{"formula": "rhombohedral Y8PTe4Se3", "sg": "#166", "xc": "r2SCAN+rVV10", "occupied Te 5p band center relative to the Fermi level [eV]": -4.20, "4p-projected electron count per Se site in the occupied bands": 4.6, "occupied Se 4p band center relative to the Fermi level [eV]": -5.30}
{"formula": "orthorhombic Y5BiSb4", "sg": "#71", "xc": "r2SCAN+rVV10", "occupied Sb 5s band center relative to the Fermi level [eV]": -9.16, "5p-projected electron count per Sb site in the occupied bands": 3.9, "occupied Sb 5p band center relative to the Fermi level [eV]": -2.30}